Computed values

Pb$_3$O$_4$ (Pbam, No. 55) by r2SCAN meta-GGA => bulk modulus K 43 GPa
W$_3$TeO$_{12}$ (P1, No. 1) by r²SCAN+U => bulk modulus K 66 GPa